Simulation summary

We ran r2SCAN+rVV10 on the band of the symmetric Mo-Cl stretch of Cl bonded to Mo (one mode per cell) at the reacting site before the step O-MoCl4* + N2H4 → O-MoCl3(NHNH2)* + HCl (earlier: MoCl5 binds at O-H and loses Cl as HCl) on α-cristobalite SiO2(101) with 4.9 single silanols per nm² (1.6 nm² cell) and found that its avg. bond length (stretching bonds) is 2.255 Å and its interatomic force constant along the bond axis, from the Cartesian Hessian is 13.9 eV/Å².